Calculated properties

Hf2 Se5 Te1 [Pm] by r²SCAN+D3(BJ) -> density of states within about 0.4 eV of the Fermi energy 0.091 states/eV per atom, highest zone-center phonon frequency of the computed cell 287.2 cm⁻¹, alloy formation enthalpy from the P21/m parent compounds HfSe₃ and HfTe₃ -8.190 meV/atom
O11 Sc2 Si4 [P1̄] by HSE06+D3(BJ) -> average volume per atom 14.2 Å³ per atom
chalcopyrite ZnSnAs₂ by TASK -> calculated minimum vertical band gap 0.800 eV [lab value: band gap 0.7 eV]
O2 S1 Sc2 [P3̄m1], -4.5% uniaxial strain along [0001], other dimensions held by LDA -> calculated bandgap 2.11 eV
MnCo [P-6m2] by PBEsol -> density of states within about 0.2 eV of the Fermi energy 1.299 states/eV per atom, Fermi-surface average of v_F 3.180 10⁵ m/s, shear modulus (VRH average) 160.8 GPa, VRH-averaged elastic modulus E 410.7 GPa, single-crystal elastic constant C11 510.7 GPa, single-crystal elastic constant C12 234.2 GPa
S2 Se4 Zr3 [P3̄m1], -1% biaxial strain in the (0001) plane by HSE06+D3(BJ) -> calculated bandgap 0.53 eV
Al1 Ca2 O6 Ta1 [Fm3̄m] by PBEsol -> shear modulus (VRH average) 109.5 GPa, VRH-averaged elastic modulus E 275.1 GPa, single-crystal elastic constant C11 346.9 GPa, single-crystal elastic constant C12 108.3 GPa, single-crystal elastic constant C44 103.5 GPa
Cs2 Na1 Sb1 Se4 [I4̄2m] by r²SCAN -> effective mass of electrons 0.91 m_0
CsKScBiSe4 [P2/m] by r²SCAN+D3(BJ) -> calculated bandgap 1.97 eV
Au1 Hf2 V1 [P4/mmm] by WC -> average volume per atom 18.1 Å³ per atom
Au1 Cu2 In1 Sn2 [P4̄m2] by mBEEF -> average volume per atom 19.7 Å³ per atom
Al3 Ga1 N2 P2 [Cmm2] by HISS -> highest zone-center phonon frequency of the computed cell 573.2 cm⁻¹
Hf1 O8 Si3 [C2/m] by DD-r²SCANH -> calculated minimum vertical band gap 6.509 eV
Ge2 W1 [I4/mmm], +1% uniaxial strain along [110], other dimensions held by r²SCAN -> mean NN distance 2.669 Å, smallest first-neighbour distance of tungsten 2.699 Å, longest W bond length in the first coordination shell 2.763 Å
Cd1 Hg2 Te4 Zn1 [I4̄] by PET-OMAD-S (machine-learned potential) (remark: without LO-TO splitting) -> highest-frequency Γ mode without LO–TO splitting 174 cm⁻¹
Ga1 Li1 Pd1 Ti1 [F4̄3m] by PET-OMAD-S+D3(BJ) (machine-learned potential) -> polycrystalline longitudinal sound velocity 5.448 km s⁻¹, transverse acoustic velocity v_T in polycrystalline form 2.850 km s⁻¹, θ_D from elastic constants 399.9 K
FrK3Br4 [Cmmm] by TM -> directionally averaged hole effective mass (harmonic mean) 1.526 m_0
FrTl2NbS4 [I-42m], +0.8% uniaxial strain along [110] by r²SCANh -> calculated bandgap 3.42 eV
SrO [P63/mmc], started as P63/mmc by r²SCAN -> density 4.210 g/cm³, mean NN distance 2.471 Å, a-axis lattice constant 4.280 Å, cell length c 5.153 Å, minimum nearest-neighbour distance for Sr 2.471 Å [lab value: SrO (rock salt, Fm-3m): density 4.99 g/cm³ (300 K, X-ray density)]
Mg3 Se1 Te3 Zn1 [Cm] by r²SCAN -> K_0 42 GPa
Al1 Ga1 N4 Sc2 [P4/mmm] by PBEsol -> K_0 217 GPa
LaHfBiO6 [P312] by SevenNet-l3i5 (machine-learned potential) -> K_0 115 GPa
Cs2SrMgBi2 [P-4m2] by PBEsol -> K_0 17 GPa
Ge1 O6 Se1 Sr1 [P312] by LDA (remark: doubtful) -> directionally averaged hole effective mass (harmonic mean) 4.837 m_0